Computed values

* gaseous CoF2Cl⁺, sextet, cation of: chlorodifluorocobalt: r2SCAN-D4//ωB97X-D3(BJ) (remark: the quartet is spin-contaminated, so the true gap may differ much; a ground state's spin is unsure) electronic energy of the quartet relative to the sextet 0.07 eV
* parallel GaS bilayer at 50% of the interlayer displacement from AbbA BccB to AbbA CaaC stacking, bottom-up stacking notation, uppercase anions, clamped-ion calculation in an external out-of-plane field D/ε0 (up is positive): r2SCAN+rVV10 (remark: not checked against measurements) energy relative to AbbA BccB stacking at -2 V/nm 13.33 meV per unit cell, energy relative to AbbA BccB stacking at -1 V/nm 13.29 meV per unit cell, energy relative to AbbA BccB stacking at -0.4 V/nm 13.25 meV per unit cell, energy relative to AbbA BccB stacking at 0 V/nm 13.23 meV per unit cell, energy relative to AbbA BccB stacking at 0.4 V/nm 13.20 meV per unit cell, energy relative to AbbA BccB stacking at 1 V/nm 13.16 meV per unit cell
* amorphous In-Ga mixed oxide with a molar In-to-Ga ratio of 1:2, In atom (with a share of the trapped electrons; neighbours O at 2.07, 2.13, 2.18 and 2.37 Å; nearest metal In at 2.88 Å; 2.19 Å from the defect) at an O vacancy holding one H (charge -1; as H on metal; the missing O was bonded to 4 In; nearest metals In at 2.0 Å, In at 2.1 Å, In at 2.2 Å, In at 2.8 Å and Ga at 3.3 Å): HSE06 on r2SCAN geometries (remark: such values missed their lab check, which had only other elements; a learned potential made the glass; metals trap two of the electrons, and in HSE06 such forms are almost never as stable as charge +1; the sign means little, as η is near 1) ¹¹⁵In NMR quadrupolar coupling parameter C_Q -263 MHz, electric field gradient asymmetry parameter 0.99
* pseudomorphic Zn on Ag(111): r2SCAN+rVV10 (remark: this method missed its lab check on wetting) differential formation energy per atom of monolayer 1, unstrained bulk metal reference (wetting if negative) 0.02 eV, formation energy per atom of monolayer 2 relative to the unstrained bulk metal -0.02 eV, formation energy per atom of monolayer 3 relative to the unstrained bulk metal 0.01 eV, Δγ for the first monolayer, bulk-metal reference 0.05 J/m2, per-atom atomization energy of the first adsorbed monolayer, to free atoms and the bare substrate 1.66 eV, energy change per atom on swapping the first monolayer with the substrate's outermost layer -0.04 eV
* Er-substituted polar orthorhombic HfO2 with Er on 6.25% of cation sites and 1.56% of the O sites vacant to compensate it, (001) film, εxx = εyy = 0%, single SQS cell (Hf30Er2O63): GGA-PBEsol (remark: not checked against measurements) cell parameter a 5.240 Å, cell parameter b 5.032 Å, c-axis length 5.070 Å
* Y in place of Hf at the 180° domain wall on (010) in polar orthorhombic (Pca21) HfO2, with the tetragonal pattern reversed and the polar layers in register, which is locally Pbca, at +1% biaxial strain across the polar axis, charge -1, defect at (0, 0, 0) of the non-polar parent's cell, one defect per 53 Å² of wall, wall moving with oxygen crossing the cation plane: LDA on r2SCAN+rVV10 geometries (remark: not checked against measurements; uncorrected for its images' field, which can attract the wall) Eb (wall step through the defect, easier direction) 0.908 eV, harder-direction activation barrier for a domain-wall step across the defect 0.944 eV, overall migration barrier of the domain wall past the defect in the easier direction 0.920 eV, ΔE_barrier for the DW to pass the defect, overall, harder direction 0.961 eV
* gas-phase reaction BH3 + HF → BH2F + H2: transition-state theory on ωB97M(2)//PBE0-D3(BJ) (remark: not checked against measurements; the barrier from the reactants' complex may be much higher) log10 of the pseudo-first-order rate constant in s⁻¹ at 100 Pa of co-reactant and 200 °C -0.9, log10 of the pseudo-first-order rate constant in s⁻¹ at 100 Pa of co-reactant and 300 °C -0.1, log10 of the pseudo-first-order rate constant in s⁻¹ at 100 Pa of co-reactant and 400 °C 0.4
* LaIrIn5 in P4/mmm, tetragonal, r2SCAN-relaxed structure: PBEsol + Boltzmann transport with a constant mean free path (remark: not checked against measurements) relative resistivity change in a transverse magnetic field (orbital effect, averaged over three axes, B times mean free path of 100 T nm) 2.1 %, relative resistivity change in a transverse magnetic field (orbital effect, averaged over three axes, B times mean free path of 1000 T nm) 50 %, ordinary (orbital) longitudinal magnetoresistance averaged over three axes at a field–mean-free-path product of 100 T nm 0.62 %, ordinary (orbital) longitudinal magnetoresistance averaged over three axes at a field–mean-free-path product of 1000 T nm 12 %
* gaseous InCl3(OMe2)⁻, doublet, anion of: trichloro(dimethyl ether)indium: ωB97X-D3(BJ) E_ZPE 2.305 eV
* transfer of one CH3 group from adsorbed Al(Me-amd)(CH3)2 to the Al/Sc-terminated Al3Sc(111) surface to leave adsorbed Al(Me-amd)(CH3), Me-amd: N,N'-dimethylacetamidinate: harmonic transition-state theory on RPBE//rev-vdW-DF2 log10 of the site-normalized backward rate constant in s⁻¹ at unit coverages, 300 °C 4.7, log10 of the reactive uptake coefficient per gas-surface collision at T = 300 °C -14.9
* the reaction Al(CH3CH(CH2)CH3)F2* → Al(CH3CH(CH2)CH3)F* + F* on Al-terminated Al3Ta(110): rev-vdW-DF2 transition-state Al–F bond length for the bond being broken 3.00 Å, transition-state imaginary-mode wavenumber with immobile slab atoms, sign dropped 129 1/cm, Bader charge on the adsorbate in the transition state (net) -1.23 e, zero-point vibrational energy correction to the forward reaction barrier -0.01 eV
* the reaction CCHCO* → CHC* + CO* on Co(0001): r2SCAN+rVV10//rev-vdW-DF2 (remark: not checked against measurements) reaction energy with each species adsorbed separately -0.88 eV
* amorphous In-Ga-Zn-O (In:Ga:Zn = 1:3:6), Ga atom (with a share of the trapped electrons; neighbours O at 1.87, 1.92 and 1.92 Å; nearest metal Zn at 2.56 Å; 1.68 Å from the defect) at an O vacancy (charge 0; the missing O was bonded to 1 In, 1 Ga and 2 Zn; nearest metals Ga at 1.7 Å, Zn at 1.7 Å, Zn at 1.9 Å, In at 2.8 Å and Ga at 3.5 Å): r²SCAN (remark: not checked against measurements; a learned potential made the glass; with the core hole its sign may differ) Ga 1s XPS binding energy shift (initial-state approximation) referenced to the mean of all Ga sites in the defect-free film 0.22 eV, initial-state ΔBE(Ga 1s) vs. the same atom without the defect 0.24 eV
* gas-phase dissociative ionization e⁻ + MoO2Cl(NMe2) → MoO2Cl⁺ + NMe2 + 2 e⁻: r2SCAN-D4//ωB97X-D3(BJ) (remark: not checked against measurements) thermochemical onset at 0 K 12.85 eV
* bare RuAl(110), Cl atom (bonded to Ru of the surface) of intact adsorbed SnCl4, coverage 1.00 per nm²: r2SCAN ΔSCF on r2SCAN+rVV10 geometries (remark: its lab check passed, but had no case like this; partly dissociated, with a bond stretched by over 18%; at best metastable, as a reacted form is lower) Cl 2p3/2 XPS peak position on a Fermi-referenced binding-energy scale calibrated with one measured line 197.51 eV
* wurtzite AlN co-doped with Sr (8.33% of cation sites) and Ge (8.33% of cation sites), fully relaxed Al40Sr4Ge4N48 supercell, one special quasi-random structure: r²SCAN (remark: the same calculation in r2SCAN+rVV10 missed its lab check) ε∞,⊥ 4.54, εzz^∞ (z ∥ c) 4.69
* InP in F-43m, cubic, Ca_In at the (111) CTB, ortho-twin, in the -1 charge state: PBEsol on rescaled r2SCAN geometries (VASP) (remark: not checked against measurements; uncertain by about 0.005 eV from the potential step across the fault) dopant segregation energy at the site closest to the fault plane, taken from the side of the polar fault with the lower dopant energy, negative values meaning segregation is favored -0.035 eV
* Rh in Fm-3m, cubic, isolated [110] wire in vacuum, 0.81 nm in diameter,, 10 atoms per unit cell: r²SCAN (remark: magnetic here, unlike the bulk, perhaps spuriously; functionals differ widely on its moments; a lower magnetic state may have been missed) largest local magnetic moment on any atom 1.08 μ_B, minimum local magnetic moment (negative if antiparallel to the largest) 0.76 μ_B, net total of the atom-resolved magnetic moments (10-atom cell) 8.98 μ_B
* W in Im-3m, cubic, freestanding 0.67 nm thick membrane with (110) surface orientation, made, slab of 3 atomic layers, ordered N adlayer (7 atoms/nm²) on the top surface, 300 K, transport along [1-1-1]: r²SCAN (remark: not checked against measurements) ballistic conductance per unit width G/W 7.93 G₀/nm, Sharvin conductance per unit area 0.912 ×10¹⁵ S/m², ballistic conductance per unit area relative to bulk 1.09, conductivity relative to bulk at the same constant relaxation time 0.666, ballistic conductance relative to the clean film along the same crystal direction 0.679
* initially bare Mo(110), then modified (added Br: 4.8 per nm²), recoil ejection of Br from the surface, kick along the outward normal to the Br atom, which has 3 Br-Mo bonds to the surface and is outermost, 0.84 nm² cell at 0 K, one trajectory after a recoil of 4.395 eV: r2SCAN molecular dynamics (remark: the fragment may still share charge with the slab where its flight was stopped) upward displacement of the Br atom at 16.59 fs 0.53 Å, upward displacement of the Br atom at 35.61 fs 1.06 Å, upward displacement of the Br atom at 53.97 fs 1.50 Å, upward displacement of the Br atom at 79.98 fs 2.03 Å, upward displacement of the Br atom at 111.11 fs 2.56 Å, upward displacement of the Br atom at 140.53 fs 3.01 Å
* H-covered AlN(000-1), reaction Ga(C2H5)3(g) + H* → Ga(C2H5)2* + C2H6(g) (exchange with a surface group; the molecule's C atom bonds to the surface group's H atom, and the rest of the molecule stays on the surface) at a surface N atom, H on three top atoms in four, 1.00 nm² cell: r2SCAN+rVV10 transition-state interatomic distance of the C–H bond made in the reaction 1.33 Å, d(Ga–C) at the TS (bond cleaved) 2.36 Å, d(N–H) at the TS (bond cleaved) 1.45 Å, lower bound on the magnitude of the imaginary frequency at the transition state 1195 1/cm
* the aqueous cleavage of the B-O bond of B(OH)2-OSi(OH)3 (a cluster model of borosilicate glass) by acid hydrolysis with H3O⁺, 3 further explicit waters, etchant at 1 mol/L, associative path: PBE0-D3(BJ)/SMD//B3LYP-D4 (remark: this method missed its lab check; probably too high, as the hydronium must stay beside the bond) effective activation Gibbs energy at 25 °C (maximum rise above the lowest preceding minimum, reactants included) 73.6 kJ/mol, log10(k_Eyring/s⁻¹) per bond at 25 °C with 1 mol/L etchant -0.1
* gaseous SnMe(NMe2)2, name: bis(dimethylamido)(methyl)tin: binary-encounter-Bethe (BEB) theory on Hartree-Fock orbitals with an ωB97M-V threshold (remark: not checked against measurements; its ionization threshold is unsure) σ_ion (total, electron impact, 50 eV) 21.4 Å², σ_ion (total, electron impact, 70 eV) 22.6 Å², σ_ion (total, electron impact, 100 eV) 21.8 Å², σ_ion (total, electron impact, 200 eV) 17.1 Å², σ_ion (total, electron impact, 500 eV) 9.93 Å², σ_ion (total, electron impact, 1000 eV) 5.99 Å²
* gaseous SbH(NMe2), name: (dimethylamido)hydridoantimony: ωB97M-V//ωB97X-D3(BJ) (remark: not checked against measurements) AIE 6.80 eV